Relaxed structures from a DFT study of V at the (10-12)[1-210] symmetric tilt grain boundary in hcp Ru

They can include metastable forms and reference structures, such as a clean host or a free molecule. Learned potentials proposed many of the starting structures, and made any amorphous part.

A slab (128 Ru and 1 V atoms), relaxed in r2SCAN with the first 24 atoms held:
129
Lattice="5.4082 6.3328 0 -5.4082 6.3328 0 0 0 37.48" pbc="T T F"
Ru -1.355 2.979 18.369
Ru 1.349 2.979 18.369
Ru -1.355 9.312 18.369
Ru 1.349 9.312 18.369
Ru -4.059 5.704 19.002
Ru -1.355 5.704 19.002
Ru 1.349 5.704 19.002
Ru 4.053 5.704 19.002
Ru -0.003 1.263 20.306
Ru -2.707 3.853 20.322
Ru -0.003 3.853 20.322
Ru 2.701 3.853 20.322
Ru -2.707 7.596 20.306
Ru -0.003 7.596 20.306
Ru 2.701 7.596 20.306
Ru -0.003 10.186 20.322
Ru -4.059 5.711 21.623
Ru -1.355 5.711 21.623
Ru 1.349 5.712 21.623
Ru 4.053 5.711 21.623
Ru -1.355 2.977 22.276
Ru 1.349 2.977 22.276
Ru -1.355 9.31 22.276
Ru 1.349 9.31 22.276
V 1.347 4.245 6.192
Ru 1.353 6.797 6.444
Ru -4.058 6.756 6.476
Ru -1.361 6.796 6.48
Ru 4.064 6.796 6.48
Ru 0.005 2.443 7.398
Ru -2.706 8.776 7.398
Ru -0.01 8.776 7.449
Ru 2.715 8.777 7.448
Ru -0.051 5.038 7.875
Ru 2.753 5.038 7.875
Ru -2.706 5.088 7.917
Ru 0 11.419 7.917
Ru -4.057 7.064 8.943
Ru 1.351 7.086 8.938
Ru -1.35 7.071 8.971
Ru 4.052 7.071 8.971
Ru -1.35 3.336 9.521
Ru 1.351 3.331 9.513
Ru -1.355 9.668 9.52
Ru 1.352 9.666 9.514
Ru -2.709 5.333 10.545
Ru 0.002 11.665 10.544
Ru 0.002 5.34 10.553
Ru 2.7 5.34 10.553
Ru 0.002 1.596 11.07
Ru -2.709 7.928 11.071
Ru 0.002 7.925 11.073
Ru 2.699 7.926 11.073
Ru -1.353 3.612 12.14
Ru 1.351 3.615 12.141
Ru -1.355 9.945 12.14
Ru 1.351 9.945 12.138
Ru -4.058 6.195 12.648
Ru -1.355 6.197 12.648
Ru 4.056 6.197 12.648
Ru 1.351 6.203 12.658
Ru -0.003 1.873 13.697
Ru -2.705 8.206 13.698
Ru -0.003 8.205 13.697
Ru 2.703 8.205 13.696
Ru -2.707 4.465 14.232
Ru -0.002 4.468 14.236
Ru 2.702 4.468 14.236
Ru -0.001 10.798 14.232
Ru -4.059 6.487 15.291
Ru -1.355 6.484 15.286
Ru 1.35 6.481 15.29
Ru 4.054 6.484 15.287
Ru -1.355 2.741 15.787
Ru 1.35 2.74 15.786
Ru -1.354 9.073 15.787
Ru 1.35 9.073 15.787
Ru -2.706 4.731 16.864
Ru -0.002 4.729 16.862
Ru 2.703 4.729 16.862
Ru -0.002 11.064 16.864
Ru -0.003 0.98 17.396
Ru -2.706 7.313 17.396
Ru -0.003 7.313 17.398
Ru 2.702 7.313 17.398
Ru -0.003 0.98 23.232
Ru -2.707 7.313 23.232
Ru -0.003 7.313 23.232
Ru 2.701 7.313 23.232
Ru -2.706 4.73 23.766
Ru -0.002 4.73 23.766
Ru 2.702 4.73 23.766
Ru -0.002 11.063 23.766
Ru -1.354 2.743 24.86
Ru 1.35 2.743 24.86
Ru -1.354 9.075 24.86
Ru 1.35 9.075 24.86
Ru -4.058 6.49 25.33
Ru -1.354 6.49 25.33
Ru 1.35 6.49 25.33
Ru 4.054 6.49 25.33
Ru -2.707 4.472 26.396
Ru -0.002 4.472 26.396
Ru 2.702 4.472 26.396
Ru -0.002 10.805 26.396
Ru -0.002 1.861 26.942
Ru -2.706 8.194 26.942
Ru -0.002 8.194 26.942
Ru 2.702 8.194 26.942
Ru -4.057 6.204 27.968
Ru -1.353 6.204 27.968
Ru 1.351 6.204 27.968
Ru 4.055 6.204 27.968
Ru -1.355 3.608 28.525
Ru 1.349 3.608 28.525
Ru -1.355 9.941 28.525
Ru 1.349 9.941 28.525
Ru -0.002 1.622 29.576
Ru -2.706 7.955 29.576
Ru -0.002 7.955 29.576
Ru 2.702 7.955 29.576
Ru -2.705 5.313 30.031
Ru -0.001 5.313 30.031
Ru 2.703 5.313 30.031
Ru -0.001 11.646 30.031
Ru -1.354 3.325 30.985
Ru 1.35 3.325 30.985
Ru -1.354 9.658 30.985
Ru 1.35 9.658 30.985

A slab (127 Ru and 1 V atoms), relaxed in r2SCAN with the first 24 atoms held:
128
Lattice="5.4082 6.3328 0 -5.4082 6.3328 0 0 0 37.48" pbc="T T F"
Ru -1.355 2.979 18.369
Ru 1.349 2.979 18.369
Ru -1.355 9.312 18.369
Ru 1.349 9.312 18.369
Ru -4.059 5.704 19.002
Ru -1.355 5.704 19.002
Ru 1.349 5.704 19.002
Ru 4.053 5.704 19.002
Ru -0.003 1.263 20.306
Ru -2.707 3.853 20.322
Ru -0.003 3.853 20.322
Ru 2.701 3.853 20.322
Ru -2.707 7.596 20.306
Ru -0.003 7.596 20.306
Ru 2.701 7.596 20.306
Ru -0.003 10.186 20.322
Ru -4.059 5.711 21.623
Ru -1.355 5.711 21.623
Ru 1.349 5.712 21.623
Ru 4.053 5.711 21.623
Ru -1.355 2.977 22.276
Ru 1.349 2.977 22.276
Ru -1.355 9.31 22.276
Ru 1.349 9.31 22.276
Ru -4.058 6.784 6.493
Ru -1.354 6.784 6.493
Ru 1.35 6.784 6.493
Ru 4.054 6.784 6.493
Ru 0 2.438 7.448
Ru -2.704 8.771 7.448
Ru 0 8.771 7.448
Ru 2.704 8.771 7.448
Ru -2.705 5.085 7.916
Ru -0.001 5.085 7.916
Ru 2.703 5.085 7.916
Ru -0.001 11.417 7.916
Ru -4.057 7.07 8.952
Ru -1.353 7.07 8.952
Ru 1.351 7.07 8.952
Ru 4.055 7.07 8.952
Ru -1.353 3.334 9.516
Ru 1.352 3.334 9.516
Ru -1.353 9.667 9.516
Ru 1.352 9.667 9.516
Ru -2.705 5.328 10.547
Ru -0.001 5.329 10.547
Ru 2.703 5.328 10.547
Ru -0.001 11.661 10.547
Ru -0.001 1.597 11.076
Ru -2.705 7.93 11.076
Ru -0.001 7.93 11.076
Ru 2.703 7.93 11.076
Ru -1.354 3.614 12.142
Ru 1.351 3.614 12.142
Ru -1.353 9.947 12.142
Ru 1.351 9.947 12.142
Ru -4.058 6.196 12.646
Ru -1.354 6.196 12.646
Ru 1.351 6.196 12.646
Ru 4.055 6.196 12.646
Ru -0.002 1.873 13.701
Ru -2.706 8.205 13.701
Ru -0.002 8.205 13.701
Ru 2.702 8.205 13.701
Ru -2.706 4.467 14.236
Ru -0.002 4.467 14.236
Ru 2.702 4.468 14.236
Ru -0.002 10.8 14.236
Ru -4.059 6.483 15.286
Ru -1.355 6.483 15.286
Ru 1.349 6.483 15.286
Ru 4.054 6.483 15.287
Ru -1.354 2.739 15.787
Ru 1.35 2.739 15.787
Ru -1.354 9.072 15.787
Ru 1.35 9.072 15.787
Ru -2.706 4.73 16.863
Ru -0.002 4.729 16.863
Ru 2.703 4.73 16.863
Ru -0.002 11.062 16.863
Ru -0.003 0.981 17.399
Ru -2.707 7.313 17.398
Ru -0.003 7.313 17.398
Ru 2.701 7.314 17.399
Ru -0.002 0.978 23.234
Ru -2.706 7.314 23.234
Ru -0.004 7.315 23.234
Ru 2.7 7.311 23.235
Ru -2.705 4.728 23.767
Ru -0.004 4.728 23.767
Ru 2.702 4.729 23.764
Ru -0.002 11.062 23.765
Ru -1.355 2.737 24.865
Ru 1.349 2.739 24.862
Ru -1.354 9.073 24.86
Ru 1.349 9.072 24.863
Ru -4.057 6.488 25.33
Ru -1.354 6.489 25.334
Ru 1.348 6.488 25.33
Ru 4.054 6.49 25.338
Ru -2.708 4.47 26.394
Ru -0.001 4.47 26.395
Ru 2.693 4.487 26.389
Ru 0.007 10.819 26.389
Ru -0.001 1.856 26.948
Ru -2.705 8.198 26.948
Ru -0.004 8.198 26.948
Ru 2.702 8.189 26.948
Ru -4.063 6.197 27.96
Ru -1.354 6.21 27.968
Ru 1.357 6.197 27.959
Ru 4.055 6.195 27.981
Ru -1.355 3.608 28.521
Ru 1.351 3.602 28.533
Ru 1.348 9.935 28.533
Ru -1.354 9.934 28.552
Ru -0.009 1.616 29.577
Ru -2.72 7.945 29.593
Ru 0.013 7.945 29.592
Ru 2.709 7.949 29.577
Ru -2.702 5.322 30.027
Ru -0.004 5.322 30.026
Ru 2.679 5.309 30.041
Ru 0.023 11.641 30.041
V -1.356 9.68 30.88
Ru -1.354 3.329 30.983
Ru 1.325 3.326 30.993
Ru 1.375 9.658 30.992

A slab (127 Ru and 1 V atoms), relaxed in r2SCAN with the first 24 atoms held:
128
Lattice="5.4082 6.3328 0 -5.4082 6.3328 0 0 0 37.48" pbc="T T F"
Ru -1.355 2.979 18.369
Ru 1.349 2.979 18.369
Ru -1.355 9.312 18.369
Ru 1.349 9.312 18.369
Ru -4.059 5.704 19.002
Ru -1.355 5.704 19.002
Ru 1.349 5.704 19.002
Ru 4.053 5.704 19.002
Ru -0.003 1.263 20.306
Ru -2.707 3.853 20.322
Ru -0.003 3.853 20.322
Ru 2.701 3.853 20.322
Ru -2.707 7.596 20.306
Ru -0.003 7.596 20.306
Ru 2.701 7.596 20.306
Ru -0.003 10.186 20.322
Ru -4.059 5.711 21.623
Ru -1.355 5.711 21.623
Ru 1.349 5.712 21.623
Ru 4.053 5.711 21.623
Ru -1.355 2.977 22.276
Ru 1.349 2.977 22.276
Ru -1.355 9.31 22.276
Ru 1.349 9.31 22.276
Ru -4.023 6.837 6.498
Ru -1.385 6.837 6.498
Ru 1.353 6.796 6.492
Ru 4.057 6.795 6.492
Ru -0.023 2.451 7.457
V -2.705 8.758 7.482
Ru 0.024 8.783 7.457
Ru 2.705 8.769 7.451
Ru -2.703 5.091 7.922
Ru 0.005 5.077 7.915
Ru 2.706 5.087 7.894
Ru -0.001 11.411 7.916
Ru -4.044 7.055 8.967
Ru -1.363 7.054 8.967
Ru 1.347 7.069 8.957
Ru 4.061 7.069 8.957
Ru -1.355 3.338 9.524
Ru 1.367 3.32 9.495
Ru -1.365 9.653 9.495
Ru 1.356 9.67 9.523
Ru 0.003 5.331 10.548
Ru 2.704 5.316 10.53
Ru -0.004 11.663 10.548
Ru -2.704 5.333 10.551
Ru 0 1.596 11.077
Ru -2.704 7.936 11.077
Ru -0.001 7.929 11.077
Ru 2.704 7.931 11.077
Ru -1.351 3.612 12.144
Ru 1.352 3.617 12.134
Ru -1.353 9.95 12.134
Ru 1.349 9.945 12.144
Ru 1.352 6.193 12.643
Ru 4.054 6.194 12.643
Ru -4.058 6.195 12.651
Ru -1.352 6.195 12.651
Ru -0.002 1.872 13.701
Ru -2.706 8.2 13.702
Ru -0.002 8.205 13.7
Ru 2.702 8.201 13.697
Ru -2.705 4.466 14.235
Ru -0.002 4.469 14.238
Ru 2.703 4.463 14.227
Ru -0.002 10.802 14.238
Ru -4.058 6.484 15.286
Ru -1.354 6.484 15.286
Ru 1.351 6.482 15.286
Ru 4.053 6.483 15.286
Ru -1.354 2.739 15.786
Ru 1.349 2.74 15.786
Ru -1.354 9.072 15.786
Ru 1.35 9.072 15.786
Ru -2.706 4.729 16.864
Ru -0.001 4.73 16.864
Ru 2.702 4.729 16.862
Ru -0.002 11.063 16.864
Ru -0.003 0.981 17.398
Ru -2.707 7.313 17.398
Ru -0.002 7.314 17.398
Ru 2.701 7.313 17.397
Ru -0.003 0.98 23.232
Ru -2.707 7.313 23.232
Ru -0.003 7.313 23.232
Ru 2.701 7.313 23.232
Ru -2.706 4.73 23.766
Ru -0.002 4.73 23.767
Ru 2.702 4.73 23.767
Ru -0.002 11.063 23.767
Ru -1.354 2.742 24.86
Ru 1.35 2.742 24.86
Ru -1.354 9.075 24.86
Ru 1.35 9.075 24.86
Ru -4.058 6.49 25.33
Ru -1.354 6.49 25.33
Ru 1.35 6.49 25.33
Ru 4.054 6.49 25.33
Ru -2.706 4.472 26.396
Ru -0.002 4.472 26.396
Ru 2.702 4.472 26.396
Ru -0.002 10.805 26.396
Ru -0.002 1.861 26.942
Ru -2.706 8.193 26.943
Ru -0.002 8.194 26.942
Ru 2.702 8.194 26.943
Ru -4.057 6.204 27.969
Ru -1.353 6.204 27.969
Ru 1.351 6.204 27.969
Ru 4.055 6.204 27.969
Ru -1.355 3.608 28.525
Ru 1.35 3.608 28.525
Ru -1.354 9.941 28.525
Ru 1.35 9.941 28.525
Ru -0.002 1.622 29.576
Ru -2.706 7.955 29.576
Ru -0.002 7.955 29.576
Ru 2.702 7.955 29.576
Ru -2.705 5.313 30.031
Ru -0.001 5.313 30.031
Ru 2.703 5.313 30.031
Ru -0.001 11.645 30.031
Ru -1.354 3.325 30.985
Ru 1.35 3.325 30.985
Ru -1.354 9.658 30.985
Ru 1.35 9.658 30.985
